Calculations on the (110) surface plane of orthorhombic Ir₅Rh (Amm2) (5.8 Å slab) with r²SCAN (remark: doubtful: it includes the strain energy of another functional's geometry) yield a surface energy σ of 2.64 J m⁻².
Calculations on the (100) surface plane of orthorhombic TiW₃N₄ (Imm2) (7.1 Å slab) with SevenNet-0 (machine-learned potential) yield a surface energy σ of 1.43 J m⁻².